First-principles data

DFT (PBEsol) predicts that tetragonal Al2 Cr3 Mo1 V6 [I4mm] has an isotropic aggregate VP of 6.715 km s⁻¹, a polycrystalline transverse sound velocity of 3.335 km s⁻¹ and a θD^el of 473.7 K.

HSE06 hybrid DFT gives a C-for-N substitution (C_N) in tetragonal As3 In4 N1 [P-4m2] (1 of 4 replaced) a calculated energy gap between occupied and unoccupied states of 0.000 eV.